According to r²SCAN, tetragonal TiMnPd2 in I4/mmm has a ħω_p of 1.97 eV, an RMS Fermi velocity of 2.51 ×10⁵ m/s, a resistivity–mean free path product (ρλ) of 34.8 ×10⁻¹⁶ Ω m², a min. plasma freq. of 1.79 eV, an ωp,max of 2.05 eV and a ρ0λ along the best axis of 32.8 ×10⁻¹⁶ Ω m². According to r²SCAN, tetragonal YNi2Ge3 in I4/mmm has a ħω_p of 4.26 eV, an RMS Fermi velocity of 4.80 ×10⁵ m/s, a resistivity–mean free path product (ρλ) of 13.8 ×10⁻¹⁶ Ω m², a min. plasma freq. of 3.53 eV, an ωp,max of 4.58 eV and a ρ0λ along the best axis of 11.8 ×10⁻¹⁶ Ω m². At the r²SCAN level, rhombohedral Sc4PdGa2Al in R-3m shows a ħω_p of 3.37 eV, an RMS Fermi velocity of 3.99 ×10⁵ m/s, a resistivity–mean free path product (ρλ) of 18.5 ×10⁻¹⁶ Ω m², a min. plasma freq. of 3.28 eV, an ωp,max of 3.42 eV and a ρ0λ along the best axis of 18.0 ×10⁻¹⁶ Ω m². At the r²SCAN level, tetragonal YIr4Sn6 in I-42m shows a ħω_p of 2.86 eV, an RMS Fermi velocity of 4.62 ×10⁵ m/s, a resistivity–mean free path product (ρλ) of 30.3 ×10⁻¹⁶ Ω m², a min. plasma freq. of 1.94 eV, an ωp,max of 3.22 eV and a ρ0λ along the best axis of 24.7 ×10⁻¹⁶ Ω m². At the r²SCAN level, La12Ir6In in Im-3 shows a ħω_p of 1.87 eV, an RMS Fermi velocity of 2.34 ×10⁵ m/s and a resistivity–mean free path product (ρλ) of 37.0 ×10⁻¹⁶ Ω m². According to r²SCAN, tetragonal Mn6NiPt in P4/mmm has a ħω_p of 4.10 eV, an RMS Fermi velocity of 4.62 ×10⁵ m/s, a resistivity–mean free path product (ρλ) of 14.2 ×10⁻¹⁶ Ω m², a min. plasma freq. of 3.66 eV, an ωp,max of 4.30 eV and a ρ0λ along the best axis of 12.9 ×10⁻¹⁶ Ω m². At the r²SCAN level, orthorhombic LaNi2Ga4 in Pnma shows a ħω_p of 3.59 eV, an RMS Fermi velocity of 4.78 ×10⁵ m/s, a resistivity–mean free path product (ρλ) of 19.1 ×10⁻¹⁶ Ω m², a min. plasma freq. of 2.60 eV, an ωp,max of 4.98 eV and a ρ0λ along the best axis of 10.5 ×10⁻¹⁶ Ω m². According to r²SCAN, tetragonal Rh3PtIn4 in I4/mmm has a ħω_p of 5.21 eV, an RMS Fermi velocity of 6.21 ×10⁵ m/s, a resistivity–mean free path product (ρλ) of 12.1 ×10⁻¹⁶ Ω m², a min. plasma freq. of 4.01 eV, an ωp,max of 5.72 eV and a ρ0λ along the best axis of 9.59 ×10⁻¹⁶ Ω m². At the r²SCAN level, tetragonal Fe3Pt in I4/mmm shows a ħω_p of 6.19 eV, an RMS Fermi velocity of 6.16 ×10⁵ m/s, a resistivity–mean free path product (ρλ) of 9.64 ×10⁻¹⁶ Ω m², a min. plasma freq. of 6.13 eV, an ωp,max of 6.22 eV and a ρ0λ along the best axis of 9.54 ×10⁻¹⁶ Ω m². At the r²SCAN level, Ca4Zn3Al in R-3m shows a ħω_p of 5.63 eV, an RMS Fermi velocity of 7.01 ×10⁵ m/s, a resistivity–mean free path product (ρλ) of 11.4 ×10⁻¹⁶ Ω m², a min. plasma freq. of 5.59 eV, an ωp,max of 5.64 eV and a ρ0λ along the best axis of 11.4 ×10⁻¹⁶ Ω m². According to r²SCAN, tetragonal Ba5Mg in P4/mmm has a ħω_p of 2.04 eV, an RMS Fermi velocity of 3.43 ×10⁵ m/s, a resistivity–mean free path product (ρλ) of 43.0 ×10⁻¹⁶ Ω m², a min. plasma freq. of 1.48 eV, an ωp,max of 2.27 eV and a ρ0λ along the best axis of 35.6 ×10⁻¹⁶ Ω m². At the r²SCAN level, tetragonal Zr5Ga in P4/mmm shows a ħω_p of 4.21 eV, an RMS Fermi velocity of 3.64 ×10⁵ m/s, a resistivity–mean free path product (ρλ) of 10.9 ×10⁻¹⁶ Ω m², a min. plasma freq. of 3.15 eV, an ωp,max of 4.65 eV and a ρ0λ along the best axis of 8.82 ×10⁻¹⁶ Ω m². According to r²SCAN, monoclinic Y4CTeSe2 in P2/m has a ħω_p of 2.86 eV, an RMS Fermi velocity of 4.72 ×10⁵ m/s, a resistivity–mean free path product (ρλ) of 30.1 ×10⁻¹⁶ Ω m², a min. plasma freq. of 2.16 eV, an ωp,max of 3.18 eV and a ρ0λ along the best axis of 24.6 ×10⁻¹⁶ Ω m². According to r²SCAN, monoclinic PdAu4In in C2/m has a ħω_p of 6.61 eV, an RMS Fermi velocity of 9.74 ×10⁵ m/s, a resistivity–mean free path product (ρλ) of 11.9 ×10⁻¹⁶ Ω m², a min. plasma freq. of 6.20 eV, an ωp,max of 7.23 eV and a ρ0λ along the best axis of 10.3 ×10⁻¹⁶ Ω m². At the r²SCAN level, La2MnN3 in P1 shows a ħω_p of 0.94 eV, an RMS Fermi velocity of 2.04 ×10⁵ m/s, a resistivity–mean free path product (ρλ) of 127 ×10⁻¹⁶ Ω m², a min. plasma freq. of 0.17 eV, an ωp,max of 1.55 eV and a ρ0λ along the best axis of 50.9 ×10⁻¹⁶ Ω m². According to r²SCAN, tetragonal Sc2FeGeC in P4/mmm has a ħω_p of 2.75 eV, an RMS Fermi velocity of 3.98 ×10⁵ m/s, a resistivity–mean free path product (ρλ) of 27.2 ×10⁻¹⁶ Ω m², a min. plasma freq. of 2.41 eV, an ωp,max of 2.91 eV and a ρ0λ along the best axis of 23.9 ×10⁻¹⁶ Ω m².